DFT results

When Mo on the In site (11-fold site) in In3Pd2 (No. 164) (1 in 18) is calculated with r2SCAN meta-GGA, the electronic density of states near the Fermi level (within about 0.4 eV) is 0.328 states/eV per atom, the spin polarization near the Fermi level is 5.90 %, the total spin moment ms of the cell is 2.744 Bohr magnetons and the max. atomic spin moment ms is 2.405 Bohr magnetons.
When a (110)-oriented AlPd4Sc5 surface (No. 123) (7.0 Å film) is calculated with HSE06 hybrid DFT, the calculated bandgap is 0.00 eV.
We ran DFT (PBEsol) on Al4Cu3Co (No. 123) and found that its electronic density of states near the Fermi level (within about 0.4 eV) is 0.304 states/eV per atom, its spin polarization near the Fermi level is -6.53 % and its max. atomic spin moment ms is 0.433 Bohr magnetons.
When ordered In0.5Ga0.5As0.25Sb0.75 (No. 156) is calculated with MACE-MPA-0 (machine-learned potential) (remark: without LO-TO splitting), the highest Γ-point phonon frequency is 210 cm⁻¹.
When CuNiY (No. 51) is calculated with r2SCAN meta-GGA, the V/N is 17.7 Å³ per atom.
When neutral antisite Al on the Ti sublattice (next to 2 Al and 10 Ti) in AlTi7 (No. 225) (32-atom cell) is calculated with TM, the electronic density of states near the Fermi level (within about 0.4 eV) is 1.414 states/eV per atom.
We ran DFT (PBEsol) on SrGe2 (R-3m) and found that its arithmetic mean of the Voigt and Reuss shear moduli is 32.47 GPa, its polycrystalline Young's modulus (Hill) is 80.45 GPa, its C11 is 96.62 GPa, its C12 is 32.86 GPa, its C13 is 29.47 GPa and its C33 is 86.02 GPa.
We ran mTASK on ZnZr8N4 (No. 2) and found that its electronic density of states near the Fermi level (within about 0.4 eV) is 0.474 states/eV per atom.
When PbSnSi6C4Ge4 (No. 38) is calculated with r2SCAN meta-GGA (remark: doubtful: the k-mesh, or the interpolation on it, may be too coarse), the lattice parameter a is 6.434 angstrom and the unit cell dimension b is 7.796 angstrom.
When a (110)-oriented AgAuMn surface (No. 107) (7.1 Å film) is calculated with r²SCAN+rVV10, the E_surf is 1.33 J m⁻².
When orthorhombic magnesium tin nitride is calculated with PET-OMat-S (machine-learned potential), the enthalpy of formation is -0.41 eV per atom.
We ran OFR2 on the (100) face of hafnium(IV) oxide (HfO2) (No. 12) (7.7 Å film) and found that its ionization energy is 6.89 eV.
When Rb2VCl4Br2 (I4/mmm) is calculated with DFT (PBEsol), the bulk modulus is 13 GPa.
We ran optPBE-vdW on Cu4MnNiGe2S8 (Amm2) and found that its net magnetization is 0.35 μB/atom.
We ran r2SCAN meta-GGA on a (11-20)-oriented AcCsTe2 surface (No. 166) (4.8 Å film) and found that its E_surf is 0.37 J m⁻².
When the (110) surface of Ti3Al7 (C2/m) (3.7 Å film) is calculated with SCAN+rVV10, the electronic density of states near the Fermi level (within about 0.2 eV) is 0.677 states/eV per atom.
We ran PET-MAD-S 1.6 (machine-learned potential) on ordered Cs0.75K0.25AcCl4 (No. 166) and found that its bulk modulus is 26 GPa.
When a neutral Ir-site vacancy in RhIrY2 (No. 123) (32-atom cell) is calculated with r2SCAN meta-GGA, the electronic density of states near the Fermi level (within about 0.4 eV) is 0.457 states/eV per atom.
When Co4LaCaP4 (No. 123) is calculated with r²SCAN+rVV10, the electronic density of states near the Fermi level (within about 0.4 eV) is 0.517 states/eV per atom, the spin polarization near the Fermi level is 15.48 % and the max. atomic spin moment ms is 0.755 Bohr magnetons.
We ran PET-OMat-S (machine-learned potential) on Sr2Ca2Si3GeN4 (Pm) and found that its bulk modulus is 71 GPa.
We ran HISS on a (100)-oriented CdPb4Te5 surface (No. 12) (11.6 Å film) and found that its electron affinity χ is 4.00 eV.
We ran TASK on InSbO3 (No. 160) and found that its me* is 0.46 m_0.
We ran DFT (PBEsol) on Zn3NiY (No. 11) (remark: without LO-TO splitting) and found that its highest Γ-point phonon frequency is 258 cm⁻¹.
When WRb2F4Cl2 (No. 12) is calculated with PET-MAD-S 1.6 (machine-learned potential) (remark: without LO-TO splitting), the highest Γ-point phonon frequency is 602 cm⁻¹.